DFT results

crystal & case & functional & remark & result \\
\hline
bare amorphous HfO2 & reaction Ru(PhEt)(Et-chd) → Ru(PhEt)* + Et-chd (Ru(PhEt)(Et-chd) = (1-ethyl-1,4-cyclohexadiene)(ethylbenzene)ruthenium), 1.19 nm² cell, gas at 10 Pa & transition-state theory on rev-vdW-DF2//r2SCAN+rVV10 & this method missed its lab check on sticking probabilities; a lower path may exist; crowded by its periodic images; one patch of a glass that a learned potential made & Arrhenius activation energy of the reaction from the adsorbed state (250 °C) 1.62 eV; log10 of the rate constant of the reaction from the adsorbed state in s⁻¹ (250 °C) -0.5; log10 of the reverse rate constant in s⁻¹ (250 °C) 1.2; log10 of the reaction probability per collision (250 °C) -6.5 \\
amorphous SiO2 with 4.1 OH/nm², functionalized by O-H* + WCl5 → O-WCl4* + HCl & reaction WCl4* + H2 → WHCl3* + HCl, surface cell area 1.45 nm², p = 10 Pa & transition-state theory on HSE06-D3(BJ)//r2SCAN+rVV10 & not checked against measurements; one patch of a glass that a learned potential made; the precursor's own reaction is doubtful; the saddle may be that of another motion; the slab has a lower form & Arrhenius activation energy of the reaction from the adsorbed state (250 °C) 0.95 eV; log10 of the rate constant of the reaction from the adsorbed state in s⁻¹ (250 °C) 2.3; log10 of the reverse rate constant in s⁻¹ (250 °C) 12.1; log10 of the reaction probability per collision (250 °C) -10.7 \\
pristine (100) surface of TiN & reaction Mo(CO)6 → Mo(CO)5* + CO* at a full inhibitor layer of iodoethane (bound by EtI → C2H5* + I*; 1.7 per nm²), surface cell area 1.78 nm², p = 10 Pa & transition-state theory on r2SCAN+rVV10 & not checked against measurements; its electronic state is in doubt; the inhibitors move aside, over an unknown barrier; with estimated vibrations & Arrhenius activation energy of the reaction from the adsorbed state (250 °C) 0.99 eV; log10 of the prefactor of the reaction from the adsorbed state in s⁻¹ (250 °C) 13.1; log10 of the rate constant of the reaction from the adsorbed state in s⁻¹ (250 °C) 3.5; log10 of the reverse rate constant in s⁻¹ (250 °C) 6.2; log10 of the forward rate per site in s⁻¹, ignoring the reverse reaction (250 °C) 2.2 \\
bare W(110) slab & reaction [C4H10O3P]H* + MoF6 → [C4H10O3P]MoF5* + HF at a full inhibitor layer of butylphosphonic acid (bound by BuPO3H2 → PC4H10O3* + ½ H2; 5.4 per nm²), surface cell area 1.48 nm², p = 10 Pa & transition-state theory on rev-vdW-DF2//r2SCAN+rVV10 & not checked against measurements; an unconfirmed saddle; each molecule is taken to wait as the bound ion; its electronic state is in doubt; the adsorbed precursor is ionized, so this holds only at about one per cell; with estimated vibrations & Arrhenius activation energy of the reaction from the adsorbed state (400 °C) 1.19 eV; log10 of the rate constant of the reaction from the adsorbed state in s⁻¹ (400 °C) 3.1 \\
bare Ru(0001) slab & reaction [C4H9S]* + TiI4 → I* + [C4H9S]TiI3 at a full inhibitor layer of butanethiol (bound by BuSH → C4H9S* + ½ H2; 5.7 per nm²), less one molecule per cell,, surface cell area 1.57 nm², p = 10 Pa & transition-state theory on optB88-vdW//r2SCAN+rVV10 & not checked against measurements; from a constrained structure, not a true saddle; the adsorbed precursor is ionized, so this holds only at about one per cell; the products lie above the transition state; the top may be a constrained point on the way into the layer; with estimated vibrations & Arrhenius activation energy of the reaction from the adsorbed state (400 °C) 1.10 eV; log10 of the rate constant of the reaction from the adsorbed state in s⁻¹ (400 °C) 4.5 \\
bare Cu(111) slab & reaction Ru(C6H6)(chd) → C12H13Ru* + H* (by C-H scission; Ru(C6H6)(chd) = (benzene)(1,3-cyclohexadiene)ruthenium) at a full inhibitor layer of aniline (bound by aniline → C6H6N* + ½ H2; 5.4 per nm²), surface cell area 1.48 nm², p = 10 Pa & transition-state theory on rev-vdW-DF2//r2SCAN+rVV10 & not checked against measurements; a surface atom is drawn up, over an unknown barrier; from a constrained structure, not a true saddle; with estimated vibrations & Arrhenius activation energy of the reaction from the adsorbed state (250 °C) 3.04 eV; log10 of the rate constant of the reaction from the adsorbed state in s⁻¹ (250 °C) -15.8; log10 of the reaction probability per collision (250 °C) -30.7 \\